{"compound": "wurtzite-structure ZnO with 66.7% of its cation sites occupied by Mg", "system": "unstressed single-domain crystal, disorder represented by a single Mg32Zn16O48 quasirandom cell", "method": "r2SCAN", "remark": "the same calculation in r2SCAN+rVV10 missed its lab check", "piezoelectric constant d33 [pm/V]": 19.3, "piezoelectric constant d31 [pm/V]": -8.2, "piezoelectric constant d15 [pm/V]": -8.2, "piezoelectric constant d33,f of a clamped film (along c) [pm/V]": 9.50}
{"compound": "a-InGaZnO4 (cooling rate 270 K/ps)", "system": "Zn atom (bonded to 4 O; 2.62 Å from the defect) at interstitial H (charge +1; as a hydroxyl; nearest metals Zn at 2.6 Å, Zn at 2.6 Å, Zn at 2.7 Å, In at 2.9 Å and Ga at 3.1 Å)", "method": "r2SCAN", "remark": "such values missed their lab check; a learned potential made the glass; the sign means little, as η is near 1", "quadrupole coupling C_Q of ⁶⁷Zn [MHz]": -21.2, "field-gradient asymmetry η": 0.94}
{"compound": "amorphous SiO2 with 4.1 OH per nm²", "system": "bis(ethylcyclopentadienyl)ruthenium adsorbed on a full inhibitor layer of (dimethylamino)trimethylsilane (bound by SiMe3(NMe2) + H* → SiC3H9* + C2H7N; 2.8 per nm²), less one molecule per cell,, 1.45 nm² cell", "method": "optB88-vdW//r²SCAN+rVV10", "remark": "not checked against measurements; one patch of a glass that a learned potential made; the slab has a lower form", "molecular adsorption energy (negative if bound) [eV]": -1.03}
{"compound": "amorphous In-Ga-Zn-O (In:Ga:Zn = 10:1:1)", "system": "In atom (bonded to 5 O; to 6 O without the defect; 2.45 Å from the defect) at an O vacancy (charge +2; the missing O was bonded to 3 In and 1 Zn; nearest metals In at 2.5 Å, In at 2.5 Å, In at 2.6 Å, Zn at 2.7 Å and In at 3.3 Å)", "method": "LAK on r²SCAN geometries", "remark": "such values missed their lab check, which had only other elements; a learned potential made the glass", "quadrupole coupling C_Q of ¹¹⁵In [MHz]": 277}
{"compound": "transition state of the gas-phase ligand metathesis of TaI5 with Al(C2H5)3 yielding Ta(C2H5)I4 and Al(C2H5)2I", "system": "singlet pathway", "method": "ωB97X-D3(BJ)", "Al-I distance (forming bond) [Å]": 2.77, "Al-I Mayer bond order (forming bond)": 0.51}
{"compound": "the gas-phase protolysis Rh(CH2CHCH2)3 + (CH3)2NNH2 → Rh(CH3N(CH3)NH)(CH2CHCH2)2 + CH3CHCH2", "method": "r²SCAN-D4//ωB97X-D3(BJ)", "remark": "the same calculation in ωB97M-V missed its lab check on activation energies", "activation enthalpy at 298 K (from separated reactants, singlet path) [kJ/mol]": 46.1}
{"compound": "gaseous tris(acetylacetonato)rhodium (Rh(acac)3)", "system": "C atom (bonded to O and 2 C; one of 6 alike), isolated molecule", "method": "r²SCAN on r²SCAN+rVV10 geometries", "Bader charge of C (ground state) [e]": 0.77, "Bader charge of C (with the core hole, counting its charge) [e]": -0.37}
{"compound": "bare Mo(110)", "system": "reaction OctPO3H2 → C8H18O3P* + H* (by C-H scission; OctPO3H2 = octylphosphonic acid), 1.54 nm² cell", "method": "RPBE//r²SCAN+rVV10", "remark": "r2SCAN+rVV10 missed its lab check on barriers; crowded by its periodic images", "activation barrier (from the adsorbed state) [eV]": 1.04}
{"compound": "Si2N2O (disilicon dinitride oxide)", "space_group": "Cmc2_1", "system": "H interstitial defect neighboring an O vacancy, charge -2, spin 1/2, about C1 symmetry, nucleus: N with 3 Si at 1.70 to 1.83 Å, 3.46 Å from the atom with the most spin", "method": "HSE06", "principal ¹⁴N hyperfine value (smallest in size) [MHz]": 39.4, "principal ¹⁴N hyperfine value (middle in size) [MHz]": 39.7, "principal ¹⁴N hyperfine value (largest in size) [MHz]": 44.9, "core-polarization part of the isotropic ¹⁴N hyperfine coupling [MHz]": -0.95}
{"compound": "transformation of H3PO4 + Si(OH)2(OSiH3)2 into Si(OH)2(OSiH3)(OP(O)(OH)2) + SiH3(OH) with H2O as the solvent", "system": "1 M in pure H2O, no dissociation, no explicit solvent waters", "method": "ωB97M-V/C-PCM//B3LYP-D4", "remark": "checked against only a few measurements", "Gibbs energy of reaction at 25 °C [kJ/mol]": 17.2}
{"compound": "Si dangling bond with two Si and one O back bonds near the interface of Si(001) with a HfO2/SiO2 stack", "system": "0.5 Å into the Si from interface 4, the lower (001) face of Si against SiO2, total charge 0, reaction: Si-H + H2O → Si-OH + H2", "method": "HISS + transition-state theory with a kT/h prefactor", "remark": "one path at one site in one model; the products have a lower arrangement; not checked against measurements", "log10 of the zero-point-corrected reverse rate per second (at 125 °C)": -6.1, "log10 of the zero-point-corrected reverse rate per second (at 400 °C)": 1.9}
{"compound": "single Ru adatom on monolayer MoS2 under 1.5% of biaxial tension", "method": "transition-state theory on r²SCAN+rVV10", "remark": "this method missed its lab check on barriers", "rate per path of hopping in the easiest direction (25 °C) [s⁻¹]": 0.054, "rate per path of hopping in the easiest direction (100 °C) [s⁻¹]": 35, "rate per path of hopping in the easiest direction (250 °C) [s⁻¹]": 57000, "rate per path of hopping in the easiest direction (400 °C) [s⁻¹]": 3.5e+06}